Simulation summary

## Ta4Zr (space group I4/m)
DFT (PBEsol) results
volume per atom: 18.5 Å³/atom